DFT results

- YNi4Sn (Cmmm), on the lattice of YNi4Ge: r2SCAN computed bandgap energy 0.00 eV
- Ta4V3 (P6/mmm): HSE06 computed bandgap energy 0.00 eV
- NbMo2Cu (P4/mmm): LDA computed bandgap energy 0.00 eV
- SrAuGe (P-6m2): HSE06 computed bandgap energy 0.00 eV